Calculated properties

formula	symmetry	case	method	remark	result
α-aluminum oxide	-	complex of a native oxygen interstitial and a hafnium-on-aluminum substitution (O_i–Hf_Al), charge -1, C1 symmetry, local vibrational mode: the 2nd highest of 3, mostly of atoms other than the defect's O	RPBE at r2SCAN's lattice	its lab check passed, but had no case like this	harmonic wavenumber for a supercell of 80 lattice sites with single-k-point sampling 940 cm-1
aqueous Ta–N bond scission via acid hydrolysis with H3O⁺ in a TaO(OH)2-NHTaO(OH)2 cluster representing the oxidized surface of tantalum nitride	-	1 M etchant, +3 explicit H2O, hydrolytic cleavage	ωB97M-V/C-PCM//B3LYP-D4	this method missed its lab check; the change with temperature is unreliable; the metal has fewer neighbors than in many solids, so may react far more easily than its film; the metal may hold too few waters; ωB97M-V's barriers on metals are below measured ones; forms with a further bridge, which can be much lower, were left out	log10 of the reaction rate per bond in 1/s from the Eyring equation at 80 °C with 1 M etchant 3.2; log10 of the reaction rate per bond in 1/s from the Eyring equation at 160 °C with 1 M etchant 4.9
cubic Y2O3	Ia-3	Si on Y's site next to interstitial O, charge +1, C1 symmetry, local vibrational mode: the 2nd highest of 5, mainly a stretch of O-Si	PBEsol at r2SCAN's lattice	its lab check passed, but had no case like this	harmonic wavenumber 852 cm-1
am-HfO2 with a surface F concentration of 6.7 at./nm²	-	C atom (bonded to H, O and 2 C) of intact adsorbed iPrOH, adsorbed at an areal density of 0.84/nm²	r2SCAN ΔSCF on r2SCAN+rVV10 geometries	not checked against measurements; one small patch, and a learned potential made the glass; the surface is metastable, as it has a lower form; a bond of the surface opens	core-level shift of C 1s relative to C bonded to H, O and 2 C in gaseous iPrOH 0.30 eV; initial-state part of the C 1s shift (relative to C bonded to H, O and 2 C in gaseous iPrOH) 1.34 eV; final-state (screening) part of the C 1s shift (relative to C bonded to H, O and 2 C in gaseous iPrOH) -1.04 eV
interstitial hydrogen in amorphous indium niobium oxide (In:Nb = 5:1)	-	-	HISS	a learned potential made the glass; not checked against measurements; only 4 of 12 sites gave a value; in r2SCAN it would probably ionise first at some sites	σ(Em,min) over sites, metal-bound H → OH, q = -1 0.27 eV
clean monoclinic ZrO2(-111) slab	-	surface Zr atom (bonded to 6 O and H; 0.9 Å below the adsorbate-free surface's top heavy atom) beside intact adsorbed SiHCl3, adsorbed at an areal density of 0.75/nm²	r2SCAN+rVV10	at best metastable, as a reacted form is lower	shortest Zr–O bond length 2.01 Å; maximum Zr–O bond length 2.44 Å; Zr–H bond length 2.10 Å
MoSi2	I4/mmm	In migration by the vacancy mechanism, on Si's site, paired with a vacancy of Si	r²SCAN	this method missed its lab check; may not be converged with the cell's size	activation energy of diffusion at a fixed vacancy concentration 0.64 eV
amorphous Ga-Zn oxide (Ga:Zn = 2:1)	-	O atom (neighbours Ga at 1.82 Å (which has 4 O), Ga at 1.83 Å (4 O), Zn at 2.03 Å (4 O)), defect-free, quenched sample 3, 1 eV broadening, energy scale calibrated to ZnO's measured peak	LAK with a full core hole on r2SCAN geometries	such values missed their lab check; a learned potential made the glass	oxygen K-edge XAS onset (0.25 Mb cross-section threshold) 532.40 eV; spectral centroid Ec of the oxygen K-edge absorption in the range 528 to 548 eV 538.74 eV; location of the 1st of 4 maxima in the O K-edge absorption cross-section 533.8 eV; energy of the 2nd of 4 peaks in the O K-edge XANES 535.7 eV; O K-edge photoabsorption peak location (no. 3 of 4) 539.7 eV; E_peak (O K-edge XAS, peak 4 of 4) 544.7 eV